DFT results

crystal & symmetry & case & functional & DOS within ~0.2 eV of EF [states/eV per atom] & mean Fermi speed [10⁵ m/s] \\
\hline
MgAuY₂ & #225 & under biaxial strain of -2% in the (111) plane & DFT (LDA) & 0.872 & 3.282 \\